Within r2SCAN meta-GGA, an O atom (bonded to 2 In and 1 Ga; 3.57 Å from the defect) at an O vacancy holding two H (charge +2; as one H on metal and a hydroxyl; the missing O was bonded to 2 In and 1 Ga; nearest metals Ga at 1.9 Å, In at 2.0 Å, In at 2.3 Å, Ga at 3.3 Å and Zn at 3.6 Å) in a-InGaZnO4 (cooling rate 3 K/ps) (remark: such values missed their lab check; a learned potential made the glass) is found to have a ¹⁷O C_Q of 3.98 MHz and a quadrupolar asymmetry parameter ηQ of 0.74.